{"compound": "SrCaCu₂As₂", "space_group": "P-3m1, No. 164", "system": "+1.5% [0001] uniaxial strain", "method": "DFT-LDA", "DOS within ~0.2 eV of EF [states/eV per atom]": 0.141}
{"compound": "C₁₀H₁₀O₄S₂", "space_group": "P-1, No. 2", "method": "HSE06+BSE", "lowest direct exciton binding energy [eV]": 1.336, "lowest optically allowed excitonic transition energy [eV]": 3.104, "refractive index n at 589 nm with electron-hole interaction": 1.971}